Calculated properties

With r²SCAN, we obtain for Ga16Hf6Rh7 (Fm-3m) a mass per unit volume of 10.51 g/cm^3, an energy above the convex hull of competing phases of 46 meV per atom, a crystal binding energy relative to isolated atoms of 4.85 eV/atom and a DOS at the Fermi level of 0.47 per eV per atom.
Calculations on Ag2BiCuSe4 (I-42m) with r2SCAN+rVV10 yield a mass per unit volume of 6.41 g/cm^3, an energy above the convex hull of competing phases of 121 meV per atom, a crystal binding energy relative to isolated atoms of 3.10 eV/atom and a DOS at the Fermi level of 0.59 per eV per atom.
With r2SCAN+rVV10, we obtain for Ag8Hg7Sb8Se16W (P1) a mass per unit volume of 7.17 g/cm^3, an energy above the convex hull of competing phases of 180 meV per atom, a crystal binding energy relative to isolated atoms of 2.65 eV/atom and a DOS at the Fermi level of 0.18 per eV per atom.
With r2SCAN+rVV10, we obtain for Ag2HgSnTe2Se2 (C2) a mass per unit volume of 6.53 g/cm^3, an energy above the convex hull of competing phases of 39 meV per atom and a crystal binding energy relative to isolated atoms of 2.82 eV/atom.
With r2SCAN+rVV10, we obtain for Cs2GeO2Se (P21/c) a mass per unit volume of 4.61 g/cm^3, an energy above the convex hull of competing phases of 21 meV per atom and a crystal binding energy relative to isolated atoms of 3.99 eV/atom.
Calculations on AlCaSiZn2 (Imm2) with r²SCAN yield a mass per unit volume of 4.12 g/cm^3, an energy above the convex hull of competing phases of -20 meV per atom, a crystal binding energy relative to isolated atoms of 3.03 eV/atom and a DOS at the Fermi level of 0.20 per eV per atom.
Calculations on Ca2Ga3Si (Pmm2) with r²SCAN yield a mass per unit volume of 3.96 g/cm^3, an energy above the convex hull of competing phases of 1 meV per atom, a crystal binding energy relative to isolated atoms of 3.47 eV/atom and a DOS at the Fermi level of 0.25 per eV per atom.
With r2SCAN+rVV10, we obtain for PPuS4 (P-1) a mass per unit volume of 4.62 g/cm^3, an energy above the convex hull of competing phases of 5 meV per atom and a crystal binding energy relative to isolated atoms of 4.35 eV/atom.
With r2SCAN+U, we obtain for orthorhombic Li2NiO2 a mass per unit volume of 3.76 g/cm^3 and an energy above the convex hull of competing phases of 56 meV per atom.
Calculations on DyMn2Ge2 (I4/mmm) with r²SCAN yield a mass per unit volume of 7.70 g/cm^3, an energy above the convex hull of competing phases of -72 meV per atom and a DOS at the Fermi level of 0.49 per eV per atom.
Calculations on Ca3Mg2Fe(CO3)6 (P-1) with r2SCAN+U yield a mass per unit volume of 3.01 g/cm^3 and an energy above the convex hull of competing phases of 0 meV per atom.
With r²SCAN, we obtain for Al7Be8CuN24Si8 (P1) a mass per unit volume of 3.39 g/cm^3, an energy above the convex hull of competing phases of 97 meV per atom and a crystal binding energy relative to isolated atoms of 5.72 eV/atom.